Simulation summary

Calculations on a surface Ru atom (bonded to 9 Ru, and to I of the adsorbate; 1.2 Å below the adsorbate-free surface's top heavy atom) beside intact adsorbed HI on Ru(0001), with a quarter layer of O in hcp hollows (2×2) (coverage 0.99 per nm²) with PBEsol ΔSCF on r2SCAN+rVV10 geometries (remark: its lab check passed, but had no case like this; at best metastable, as a reacted form is lower) yield a Ru 3d5/2 core-level binding energy (CLBE, Fermi-level reference, aligned to one measured peak) of 279.64 eV and an EB(Ru 3d5/2) − EB(substrate Ru 3d5/2) of -0.35 eV.